Simulation summary

With r2SCAN on HSE06 geometries, we obtain for a Fe-on-Sn substitution in rutile SnO2 [P4_2/mnm, tetragonal] (charge -1, spin 5/2, about D2h symmetry, nucleus: Sn with 6 O at 2.04 to 2.09 Å, 3.16 Å from the atom with the most spin, mean of 2 alike) (remark: the isotropic part lacks core polarization) a ¹¹⁹Sn isotropic hyperfine parameter of -15.2 MHz and a ¹¹⁹Sn dipolar hyperfine coupling T (A∥ = a_iso + 2T) of -0.96 MHz.